Simulation summary

Compound & System & Theory & Remark & Log10 of the uptake rate on W(110) over that on Si3N4 (250 °C) & Log10 of the uptake rate on W(110) over that on Si3N4 (400 °C) & Log10 of the uptake rate on W(110) over that on Si3N4 (550 °C) \\
\hline
bare W(110) versus amorphous Si3N4 with 4.3 NH2 and 4.3 NH per nm² & initial uptake of MoCl5 after the inhibitor 1,3-dimethylimidazol-2-ylidene (100 Pa; a layer with a one-molecule gap in each cell wherever it stays), precursor at 10 Pa & transition-state theory on r²SCAN+rVV10 (no better than guessing on published processes) & this method missed its lab check on sticking probabilities; first steps on ideal surfaces, not a film's selectivity; one patch of a glass that a learned potential made; the slab has a lower form; this approach missed its lab check on selectivity; uptake on Si3N4 may be too high; uptake on W(110) may be too high & 0.0 & 0.1 & 0.5 \\